Computed values

rev-vdW-DF2 predicts that the (211) surface of VAl3 (I4/mmm) (outer planes as cut: Al/Al/V/Al at depths of 0.0/0.4/0.8/1.2 Å, axes: 3.8 × 3.8 × 8.3 Å) (remark: not checked against measurements) has a work function φ of 4.6 eV. HSE06 ΔSCF gives an O atom (bonded to 2 Si at 1.61 to 1.62 Å with an angle of 165°; 2.9 Å from the defect's centre; 2.5 Å into the amorphous SiO2 from the interface at the Si face (0001) of 4H-SiC) at a Si dangling bond (backed by three C) with added F (charge 0; 0.1 Å into the 4H-SiC from the interface at the Si face (0001) of 4H-SiC) in a stack of SiO₂ on polar 4H-SiC surfaces (remark: atoms' shifts narrowly missed their lab check; one small model of the interface) a ΔBE(O 1s) vs. the interior mean of defect-free amorphous SiO₂ of -0.33 eV.